DFT (PBEsol) predicts that tetragonal (P42/nmc) HfO2 with Be on 3.12% of the cation sites and compensating vacancies on 1.56% of the O sites (clamped to the polar phase's (111) plane at 0% biaxial strain, in its own lowest orientation, one quasi-random Hf31BeO63 cell) (remark: not checked against measurements; the tetragonal cell is distorted, and is tetragonal only on average) has a calculated band gap (counting any defect levels) of 4.42 eV. DFT (PBEsol) predicts that zinc blende GaN with Sr on 12.5% of the cation sites and Hf on 12.5% of the cation sites (stress-free, one quasi-random Ga36Sr6Hf6N48 cell) (remark: the same calculation in HSE06 missed its lab check) has a calculated band gap (counting any defect levels) of 0.84 eV. HSE06 on r2SCAN+rVV10 geometries predicts that the antipolar Pbca phase of Hf0.5Zr0.5O2 with Ca and Ta substituted on 3.12% and 6.25% of the cation sites, respectively (no applied stress, one SQS realization with cell contents Zr15Hf14Ta2CaO64) (remark: not checked against measurements) has a calculated band gap (counting any defect levels) of 5.31 eV. optB86b-vdW gives a bilayer of GaSe-type GaInS2 (S-In-Ga-S from the bottom) on SnS2 in AbC AccA stacking (sites lettered from the bottom, anions in capitals, strained to a common lattice) (remark: not checked against measurements) a calculated band gap of 1.21 eV. HSE06 on r2SCAN+rVV10 geometries gives the antipolar Pbca phase of ZrO2 with Al and Ta substituted on 6.25% and 6.25% of the cation sites, respectively (epitaxial constraint: polar phase (001), biaxial strain +2%, orientation of lowest energy for this phase, 1 SQS, Zr28Al2Ta2O64) (remark: not checked against measurements) a calculated band gap (counting any defect levels) of 5.05 eV. HSE06 on r2SCAN+rVV10 geometries gives the antipolar Pbca phase of HfO2 with Al and W substituted on 6.25% and 3.12% of the cation sites, respectively (no applied stress, one SQS realization with cell contents Hf29Al2WO64) (remark: not checked against measurements) a calculated band gap (counting any defect levels) of 4.06 eV. HSE06 on r2SCAN+rVV10 geometries predicts that perovskite SrHfO3 with Sr partly replaced by 1 Bi and 1 K in 8 formula units (Pm-symmetry configuration, lowest in energy of those found, stress σ = 0) (remark: not checked against measurements) has a calculated band gap of 5.64 eV. DFT (PBEsol) predicts that Ruddlesden-Popper Sr5Ti4O13 with 1 La for Sr and 1 Al for Ti in 2 formula units (lowest arrangement found, stress-free, space group P1) (remark: not checked against measurements) has a calculated band gap of 1.69 eV.